At the r²SCAN level, an O atom (bonded to 4 In; 3.62 Å from the defect) at interstitial H (charge +1; as a hydroxyl; nearest metals In at 2.6 Å, In at 2.6 Å, In at 2.8 Å, In at 2.8 Å and In at 3.5 Å) in non-crystalline In2O3 (remark: such values missed their lab check; a learned potential made the glass) shows an electric quadrupole coupling constant C_Q of the O-17 nucleus of 2.20 MHz and a quadrupolar asymmetry parameter η_Q of 0.44.
According to HSE06 on r²SCAN geometries, an O atom (bonded to 3 In and 1 Ga; 3.16 Å from the defect) at an O vacancy (charge +2; the missing O was bonded to 2 In and 1 Ga; nearest metals Ga at 1.9 Å, In at 2.2 Å, In at 2.2 Å, In at 3.4 Å and In at 3.8 Å) in amorphous In-Ga-Zn oxide (In:Ga:Zn = 3:1:1) (remark: such values missed their lab check; a learned potential made the glass; includes a lasting rearrangement of the glass) has an electric quadrupole coupling constant C_Q of the O-17 nucleus of -1.61 MHz.
According to HSE06 on r²SCAN geometries, an O atom (bonded to 1 In, 1 Ga and 1 Zn; 3.53 Å from the defect) at interstitial H (charge -1; as a hydroxyl; nearest metals Zn at 2.4 Å, Zn at 2.4 Å, In at 2.5 Å, Ga at 2.6 Å and In at 2.6 Å) in InGaZnO4 (amorphous, quench rate = 270 K/ps) (remark: such values missed their lab check; a learned potential made the glass; metals trap two of the electrons, and in HSE06 such forms are almost never as stable as charge +1; the sign means little, as η is near 1) has an electric quadrupole coupling constant C_Q of the O-17 nucleus of 5.72 MHz.
At the HSE06 on r²SCAN geometries level, an O atom (bonded to 2 In and 1 Ga; 2.68 Å from the defect) at interstitial H (charge -1; as a hydroxyl; nearest metals In at 2.5 Å, Zn at 2.5 Å, In at 2.6 Å, In at 2.6 Å and Zn at 2.7 Å) in amorphous In-Ga-Zn-O (In:Ga:Zn = 2:1:1) (remark: such values missed their lab check; a learned potential made the glass; metals trap two of the electrons, and in HSE06 such forms are almost never as stable as charge +1) shows an electric quadrupole coupling constant C_Q of the O-17 nucleus of 5.86 MHz.
According to r²SCAN, an O atom (bonded to 3 Ga; 3.40 Å from the defect) at interstitial H (charge -1; as H on metal; nearest metals Ga at 1.5 Å, Ga at 2.9 Å, Ga at 2.9 Å, Ga at 3.0 Å and Ga at 3.3 Å) in non-crystalline Ga2O3 (remark: such values missed their lab check; a learned potential made the glass; usually not the lowest form at this charge) has an electric quadrupole coupling constant C_Q of the O-17 nucleus of 5.94 MHz and a quadrupolar asymmetry parameter η_Q of 0.58.
At the r²SCAN level, an O atom (bonded to 1 In and 2 Zn; 3.04 Å from the defect) at an O vacancy holding two H (charge 0; as two H on metals; the missing O was bonded to 3 In and 1 Zn; nearest metals Zn at 2.1 Å, In at 2.2 Å, In at 2.3 Å, In at 2.5 Å and Zn at 3.1 Å) in amorphous In-Ga-Zn-O (In:Ga:Zn = 4:2:3) (remark: such values missed their lab check; a learned potential made the glass) shows an electric quadrupole coupling constant C_Q of the O-17 nucleus of 4.41 MHz and a quadrupolar asymmetry parameter η_Q of 0.70.
According to r²SCAN, an O atom (bonded to 3 Ga; 2.95 Å from the defect) at an O vacancy (charge +2; the missing O was bonded to 1 Ga and 2 Zn; nearest metals Ga at 2.3 Å, Zn at 2.9 Å, Ga at 2.9 Å, Zn at 2.9 Å and Ga at 3.3 Å) in amorphous Ga-Zn oxide (Ga:Zn = 5:1) (remark: such values missed their lab check; a learned potential made the glass) has an electric quadrupole coupling constant C_Q of the O-17 nucleus of 5.50 MHz and a quadrupolar asymmetry parameter η_Q of 0.26.
According to LAK on r²SCAN geometries, an O atom (bonded to 1 In and 2 Ga; 3.20 Å from the defect) at an O vacancy (charge 0; the missing O was bonded to 3 Ga; nearest metals Ga at 1.5 Å, Ga at 1.7 Å, Ga at 2.3 Å, Ga at 3.1 Å and Zn at 3.1 Å) in amorphous In-Ga-Zn-O (In:Ga:Zn = 1:4:1) (remark: such values missed their lab check; a learned potential made the glass) has an electric quadrupole coupling constant C_Q of the O-17 nucleus of 5.62 MHz.
At the HSE06 on r²SCAN geometries level, an O atom (bonded to 3 In at 2.07 to 2.11 Å) in amorphous In-Zn oxide (In:Zn = 5:1) (defect-free, quenched sample 1) (remark: such values missed their lab check; a learned potential made the glass) shows an electric quadrupole coupling constant C_Q of the O-17 nucleus of 8.17 MHz.
At the r²SCAN level, an O atom (bonded to 2 In and 2 Zn; to 3 In and 2 Zn without the defect; 2.65 Å from the defect) at an O vacancy holding one H (charge +1; as H on metal; the missing O was bonded to 3 In and 1 Zn; nearest metals In at 2.0 Å, In at 2.4 Å, In at 2.5 Å, Zn at 2.9 Å and In at 3.4 Å) in amorphous In-Ga-Zn-O (In:Ga:Zn = 5:1:3) (remark: such values missed their lab check; a learned potential made the glass; the structure isn't a minimum in HSE06) shows an electric quadrupole coupling constant C_Q of the O-17 nucleus of -1.86 MHz and a quadrupolar asymmetry parameter η_Q of 0.72.
According to LAK on r²SCAN geometries, an O atom (bonded to 2 Ga and 1 Zn; 3.40 Å from the defect) at an O vacancy (charge 0; the missing O was bonded to 3 Ga; nearest metals Ga at 1.4 Å, Ga at 1.7 Å, Ga at 2.1 Å, Ga at 3.5 Å and Ga at 3.5 Å) in amorphous In-Ga-Zn-O (In:Ga:Zn = 1:3:2) (remark: such values missed their lab check; a learned potential made the glass) has an electric quadrupole coupling constant C_Q of the O-17 nucleus of 5.08 MHz.
According to LAK on r²SCAN geometries, an O atom (bonded to 1 In and 3 Zn; 2.90 Å from the defect) at an O vacancy (charge 0; the missing O was bonded to 1 Ga and 3 Zn; nearest metals Ga at 1.4 Å, Zn at 1.7 Å, Zn at 2.0 Å, Zn at 2.2 Å and In at 2.9 Å) in amorphous In-Ga-Zn-O (In:Ga:Zn = 1:1:2) (remark: such values missed their lab check; a learned potential made the glass) has an electric quadrupole coupling constant C_Q of the O-17 nucleus of -1.39 MHz.